Computed values

1. orthorhombic SnSO in Imma, no. 74: LDA (VWN) (remark: doubtful: it includes the strain energy of another functional's geometry) mixing energy relative to SnS₂ and SnO₂ in the Fd-3m structure 14.35 meV per atom